First-principles data

Formula, Symmetry, Case, Functional, Remark, Result
VAl₃, "I4/mmm, no. 139", "D0₂₂, uniaxial tension along [001], other stresses relaxed", r2SCAN, "run without spin, though a magnetic state lies lower at the highest stress", lateral strain normal to both the tensile axis and [100] at 15% elongation -1.1 %
gas-phase dissociative electron attachment e⁻ + Co(C2Me2)(CO)2(NO) → Co(CO)2(NO)⁻ + MeC≡CMe, -, C2Me2: 2-butyne, B2GP-PLYP-D3(BJ)//ωB97X-D3(BJ), not checked against measurements, thermochemical threshold at 0 K -0.53 eV